Task: estimate the MS1 result for Fe₂NiPb (#123).
Answer: N(E) within ~0.2 eV of E_F 0.792 states/eV per atom, average electron speed at the Fermi level 3.348 10⁵ m/s, spin polarization near E_F -40.69 % and maximum local spin moment 2.710 μ_B

Q: What does optPBE-vdW give for FeCo₂Sn (#123) (+1.6% biaxial strain in the (001) plane)?
A: The N(E) within ~0.2 eV of E_F is 0.677 states/eV per atom, the average electron speed at the Fermi level is 2.952 10⁵ m/s, the spin polarization near E_F is -39.87 %, the maximum local spin moment is 2.882 μ_B, the elastic strain energy is 2.545 meV/atom and the ⟨σ_∥⟩ (tension positive) is 2.205 GPa.

Q: What does rMGGAC give for NbCo2Sb (Fm-3m)?
A: The N(E) within ~0.2 eV of E_F is 0.382 states/eV per atom, the average electron speed at the Fermi level is 2.920 10⁵ m/s, the spin polarization near E_F is 97.39 % and the maximum local spin moment is 1.585 μ_B.

Task: estimate the HSE result for ZrSnSe₂Te₂ (#164).
Answer: N(E) within ~0.2 eV of E_F 0.119 states/eV per atom

Task: estimate the WC result for V₄Mo₃Ru (#123).
Answer: N(E) within ~0.2 eV of E_F 0.625 states/eV per atom

Task: estimate the TM result for Fe₃GeO₄ (#121) (remark: not the ground state).
Answer: N(E) within ~0.2 eV of E_F 0.482 states/eV per atom, spin polarization near E_F -100 % and maximum local spin moment 3.644 μ_B

Task: estimate the GGA-PBEsol result for NiPtAu₂Ag₄ (#6) (+3% biaxial strain in the (001) plane).
Answer: N(E) within ~0.2 eV of E_F 0.498 states/eV per atom, elastic strain energy 19.89 meV/atom and ⟨σ_∥⟩ (tension positive) 6.178 GPa

Task: estimate the SCAN+rVV10 result for HfTiAg₃ (#99).
Answer: N(E) within ~0.2 eV of E_F 0.447 states/eV per atom, spin polarization near E_F 1.13 % and maximum local spin moment 0.611 μ_B

Task: estimate the r²SCAN result for Sc3CuPd (P2/m).
Answer: N(E) within ~0.2 eV of E_F 0.849 states/eV per atom

Q: What does HSE give for In₃Ga₂N₄As (#119)?
A: The N(E) within ~0.2 eV of E_F is 0.071 states/eV per atom.

Task: estimate the r²SCAN result for BeAu₂GeO₄ (#82).
Answer: N(E) within ~0.2 eV of E_F 0.392 states/eV per atom

Task: estimate the HSE result for ZrWSe₂Te₂ (#164).
Answer: N(E) within ~0.2 eV of E_F 0.283 states/eV per atom

Q: What does LDA give for Nb₃Se₂Te₄ (#187)?
A: The N(E) within ~0.2 eV of E_F is 1.095 states/eV per atom.

Q: What does PBEsol+U+SOC give for SmAg₂Ge₂ (#139) (-2% biaxial strain in the (001) plane)?
A: The N(E) within ~0.2 eV of E_F is 0.494 states/eV per atom, the maximum local spin moment is 5.628 μ_B and the largest absolute orbital contribution to an atom's magnetic moment is 0.798 μ_B.

Q: What does AM05 give for Ba₄RhP (#12)?
A: The N(E) within ~0.2 eV of E_F is 0.707 states/eV per atom.

Task: estimate the vdW-DF-C09 result for ZrVSe₄ (#10).
Answer: N(E) within ~0.2 eV of E_F 0.603 states/eV per atom, spin polarization near E_F 81.81 % and maximum local spin moment 1.251 μ_B